Compound & System & Method & Remark & Result \\
\hline
SiMe4 adsorbed on bare Ir(111) & associative (non-dissociative) adsorption at 0.98 nm⁻² & r2SCAN+rVV10 & this method missed its lab check & adsorption energy E_ads (negative = exothermic) -0.57 eV \\
SiCl2 on an unpassivated Ge(100) wafer surface, p(2×2) with buckled dimers & associative (non-dissociative) adsorption at 0.78 nm⁻² & ωB97M-V//r2SCAN+rVV10 & the same calculation in r2SCAN+rVV10 missed its lab check & adsorption energy E_ads (negative = exothermic) -1.86 eV \\
RuCp2 adsorbed on Si(100)-(2×1), with one NH2 and one H on each dimer, and every NH2 on the same side of the row & associative (non-dissociative) adsorption at 0.85 nm⁻² & HSE06-D3//r2SCAN+rVV10 & not checked against measurements & adsorption energy E_ads (negative = exothermic) -0.70 eV \\
CH2NH adsorbed on Mo(111) & - & r2SCAN+rVV10//rev-vdW-DF2 & the same calculation in rev-vdW-DF2 missed its lab check & E_ads (negative if bound) -2.62 eV; formation energy (gas-phase references: CH4, NH3, H2) 0.06 eV \\
HCl adsorbed on hydroxylated MgO(111), with 13.1 bridging OH per nm² & associative (non-dissociative) adsorption at 1.09 nm⁻² & HSE06-D3//r2SCAN+rVV10 & not checked against measurements; at best metastable, as a reacted form is lower in r2SCAN+rVV10 & adsorption energy E_ads (negative = exothermic) -0.19 eV \\
NO adsorbed on Ru/Si-terminated CsCl-type RuSi(110) & - & RPBE//rev-vdW-DF2 & the same calculation in rev-vdW-DF2 missed its lab check & E_ads (negative if bound) -1.58 eV; formation energy (gas-phase references: NH3, H2O, H2) 2.51 eV \\
AlMe2(OiPr) adsorbed on α-cristobalite SiO2(101) with 2.4 OSiMe3 and 2.4 OH per nm² & associative (non-dissociative) adsorption at 0.61 nm⁻² & HSE06-D3//r2SCAN+rVV10 & not checked against measurements; distant slab atoms move, so it may depend on the cell's size; one of several forms of this termination; counts from the monomer, though the vapour can be largely dimers & adsorption energy E_ads (negative = exothermic) -1.12 eV \\
CH4 on Si0.5Ge0.5(100)-(2×1):Cl, one Cl on every dimer atom & associative (non-dissociative) adsorption at 0.82 nm⁻² & HSE06-D3//r2SCAN+rVV10 & not checked against measurements; one random arrangement of the alloy & adsorption energy E_ads (negative = exothermic) -0.12 eV \\
HCl adsorbed on amorphous InGaZnO4 with 6.9 OH per nm² & coverage 0.86 per nm², intact & HSE06-D3//r2SCAN+rVV10 & not checked against measurements; one small patch, and a learned potential made the glass; the surface is metastable, as it has a lower form; at best metastable, as a reacted form is lower in r2SCAN+rVV10 & adsorption energy E_ads (negative = exothermic) -0.28 eV \\
InCl3 adsorbed on bare NiAl(110) & coverage 1.08 per nm², intact & vdW-DF2 & the same calculation in r2SCAN+rVV10 missed its lab check; counts from the monomer, though the vapour can be largely dimers & adsorption energy E_ads (negative = exothermic) -2.03 eV \\
(3-aminopropyl)triethoxysilane adsorbed on TiN(111), with a full layer of O in the places of the next N, and H on one O in three & associative (non-dissociative) adsorption at 0.62 nm⁻² & vdW-DF2 & not checked against measurements; an idealized termination; at best metastable, as a reacted form is lower in r2SCAN+rVV10 & adsorption energy E_ads (negative = exothermic) -1.63 eV \\
SiHMe3 adsorbed on fluorinated monoclinic ZrO2(-111), with 18.0 F per nm² & coverage 0.75 per nm², intact & r2SCAN+rVV10 & not checked against measurements; the surface is metastable, as it has a lower form; a bond of the surface opens & adsorption energy E_ads (negative = exothermic) -0.80 eV \\
CO2 adsorbed on Al-terminated Al3Ti(110) & - & RPBE//rev-vdW-DF2 & the same calculation in rev-vdW-DF2 missed its lab check & E_ads (negative if bound) 0.00 eV; formation energy (gas-phase references: H2O, CH4, H2) 2.02 eV \\
Zr(NEtMe)4 adsorbed on a free monolayer of WSe2 & associative (non-dissociative) adsorption at 0.66 nm⁻² & RPBE-D3//r2SCAN+rVV10 & not checked against measurements & adsorption energy E_ads (negative = exothermic) -1.06 eV \\
SiH3CH3 on Si/Ti-terminated Ti5Si3(0001) & - & rev-vdW-DF2 & this method missed its lab check; the program warned about an electronic state & E_ads (negative if bound) -2.50 eV; formation energy (gas-phase references: CH4, SiH4, H2) -2.25 eV \\
O3 adsorbed on chlorinated rutile TiO2(110) with 2.6 terminal and 2.6 bridging Cl per nm² & associative (non-dissociative) adsorption at 0.87 nm⁻² & RPBE-D3//r2SCAN+rVV10 & not checked against measurements; depends on the slab's thickness & adsorption energy E_ads (negative = exothermic) -0.37 eV \\
CH3NH2 adsorbed on Si-terminated PtSi(011) (axes b < a < c) & - & RPBE//rev-vdW-DF2 & the same calculation in rev-vdW-DF2 missed its lab check & E_ads (negative if bound) -0.90 eV; formation energy (gas-phase references: CH4, NH3, H2) 0.26 eV \\
adsorbed NF3 on bare Rh(111) & associative (non-dissociative) adsorption at 1.01 nm⁻² & r2SCAN+rVV10 & this method missed its lab check; at best metastable, as a reacted form is lower in r2SCAN+rVV10 & adsorption energy E_ads (negative = exothermic) -0.61 eV \\
CH3I adsorbed on Si-terminated TaSi2(10-12) & - & RPBE//rev-vdW-DF2 & the same calculation in rev-vdW-DF2 missed its lab check & E_ads (negative if bound) 0.01 eV; formation energy (gas-phase references: CH4, HI, H2) 0.75 eV \\
MoOCl4 adsorbed on fluorinated monoclinic HfO2(-111), with 18.3 F per nm² & coverage 0.76 per nm², intact & HSE06-D3//r2SCAN+rVV10 & not checked against measurements; the surface is metastable, as it has a lower form & adsorption energy E_ads (negative = exothermic) -0.92 eV \\
SiH4 adsorbate on Mo3Si(110), Si-terminated & - & optB88-vdW//rev-vdW-DF2 & the same calculation in rev-vdW-DF2 missed its lab check & E_ads (negative if bound) -1.25 eV \\
Ru(acac)3 adsorbed on W(110), with half a layer of O in threefold hollows (2×1) & associative (non-dissociative) adsorption at 0.59 nm⁻² & r2SCAN+rVV10 & not checked against measurements; partly dissociated, with a bond stretched by over 18% & adsorption energy E_ads (negative = exothermic) -2.39 eV \\
Si2Cl6 adsorbed on bare bixbyite In2O3(111) & coverage 0.56 per nm², intact & r2SCAN+rVV10 & not checked against measurements; at best metastable, as a reacted form is lower in r2SCAN+rVV10 & adsorption energy E_ads (negative = exothermic) -1.04 eV \\
atomic Cl adsorbed on β-Si3N4(10-10) with 4.5 NH2 and 4.5 NH per nm² & coverage 0.76 per nm² & r2SCAN+rVV10 & not checked against measurements & adsorption energy E_ads (negative = exothermic) -1.75 eV; energy of adsorption from half an isolated Cl2 molecule -0.44 eV \\
NMe3 adsorbed on a free monolayer of MoS2 & coverage 0.72 per nm², intact & RPBE-D3//r2SCAN+rVV10 & not checked against measurements & adsorption energy E_ads (negative = exothermic) -0.48 eV \\
SiH4 adsorbed on bare tetragonal SrTiO3(001) with TiO2 termination & associative (non-dissociative) adsorption at 0.83 nm⁻² & HSE06-D3//r2SCAN+rVV10 & not checked against measurements; the real surface's reconstruction is left out & adsorption energy E_ads (negative = exothermic) -1.66 eV \\
Hf(NEtMe)4 adsorbed on bare NiSi(010), in the setting Pnma, whose b is the shortest axis & associative (non-dissociative) adsorption at 0.44 nm⁻² & r2SCAN+rVV10 & not checked against measurements; the thin slab distorts; the surface is metastable, as it has a lower form & adsorption energy E_ads (negative = exothermic) -3.12 eV \\
IrF3 on Al/Ir-terminated IrAl(110) & - & RPBE//rev-vdW-DF2 & the same calculation in rev-vdW-DF2 missed its lab check & E_ads (negative if bound) -4.26 eV; ΔE_f (vs. Ir(s), HF(g), H2(g)) 0.66 eV \\
HF on fluorinated wurtzite ZnO(10-10) with 11.9 F/nm² & associative (non-dissociative) adsorption at 0.75 nm⁻² & ωB97M-V//r2SCAN+rVV10 & not checked against measurements; the surface is metastable, as it has a lower form; at best metastable, as a reacted form is lower in r2SCAN+rVV10 & adsorption energy E_ads (negative = exothermic) -0.53 eV \\
H2O on the (0001) surface of ruthenium precovered with 3.9 oxygen atoms per nm² & cell cross-section 1.02 nm^2 & RPBE//rev-vdW-DF2 & the same calculation in rev-vdW-DF2 missed its lab check on clean surfaces & E_ads (negative if bound) -0.35 eV; ΔE_ads relative to the clean surface (positive = weaker adsorption) -0.18 eV \\
CO(ads) on Pt(111) & - & RPBE//rev-vdW-DF2 & the same calculation in rev-vdW-DF2 missed its lab check & E_ads (negative if bound) -1.41 eV; formation energy (gas-phase references: CH4, H2O, H2) 1.31 eV \\
SiCl4 adsorbed on bare In0.5Ga0.5As(110) & coverage 0.69 per nm², intact & RPBE-D3//r2SCAN+rVV10 & the same calculation in r2SCAN+rVV10 missed its lab check; the alloy is an ordered stand-in; at best metastable, as a reacted form is lower in r2SCAN+rVV10 & adsorption energy E_ads (negative = exothermic) -0.40 eV \\